DFT (r2SCAN) gives Fe₄Mg (I4/m, no. 87) a formation energy of 0.15 eV/atom.

DFT (r2SCAN) predicts that Heusler Cu₂InSc (Fm-3m, no. 225) has a formation energy of -0.36 eV/atom.

r²SCAN+rVV10 gives K2ZnSe2 (Ibam) a formation energy of -1.23 eV/atom.

DFT (r2SCAN) gives K2Ca2Si2O7 (P-31m) a formation energy of -2.96 eV/atom.

DFT (r2SCAN) predicts that K₂O₇W₂ (P2₁/c, no. 14) has a formation energy of -2.40 eV/atom.

DFT (r2SCAN) predicts that Ga₃Sc₄Zn (R-3m, no. 166) has a formation energy of -0.60 eV/atom.

r²SCAN+rVV10 predicts that ordered ZnGeAs₁.₅P₀.₅ (C2, no. 5) has a formation energy of -0.23 eV/atom.

r²SCAN+rVV10 gives RbYP4O12 (C2/c) a formation energy of -2.71 eV/atom.

PBE0 gives ordered PbZr₀.₅Ti₀.₅O₃ (P4mm, no. 99) a formation energy of -2.48 eV/atom.

DFT (PBEsol) predicts that Ga₇PdPr₂ (P-4m2, no. 115) has a formation energy of -0.61 eV/atom.

DFT (r2SCAN) gives BCuS₂ (I-42d, no. 122) a formation energy of -0.45 eV/atom.

r²SCANh gives B₃Bi₂Li₃O₉ (P2₁/c, no. 14) a formation energy of -2.15 eV/atom.

DFT (r2SCAN) predicts that Ag2InBS4 (I-4) has a formation energy of -0.45 eV/atom.

DFT (r2SCAN) gives CHfInNb (P-3m1, no. 164) a formation energy of -0.67 eV/atom.

DFT (r2SCAN) predicts that MoPd₃ (R-3m, no. 166) has a formation energy of -0.03 eV/atom.

PBE0 predicts that monoclinic La₂O₅Si has a formation energy of -3.49 eV/atom.

r²SCAN+U predicts that CoMn₂O₄ (I4₁/amd, no. 141) has a formation energy of -1.84 eV/atom.

r²SCAN+rVV10 predicts that BaCaBi (I4/mmm) has a formation energy of -1.05 eV/atom.

DFT (r2SCAN) predicts that FeN₂Sr₂ (P-1, no. 2) has a formation energy of -0.74 eV/atom.

DFT (r2SCAN) predicts that CaRu2C2 (C2/m) has a formation energy of 0.36 eV/atom.

DFT (r2SCAN) gives Hf5CrSb2 (I4/mcm) a formation energy of -0.40 eV/atom.

DFT (r2SCAN) predicts that DyPtSn (P-62m, no. 189) has a formation energy of -1.20 eV/atom.

DFT (r2SCAN) predicts that α-Al2O3 (R-3c) has a formation energy of -3.33 eV/atom. In the lab, Al2O3 (R-3c) shows a formation enthalpy of -1675.7 kJ/mol (corundum, 298 K, calorimetry).

r²SCAN+U predicts that NiO₆Pr₂Zr (P2₁/c, no. 14) has a formation energy of -3.25 eV/atom.